Computed values

According to SCAN, Ta3CN2 (Pmm2) has a calculated Eg of 0.00 eV. According to B3LYP, ordered Hf0.25Ti0.75O2 (C2/m) has a calculated Eg of 3.70 eV.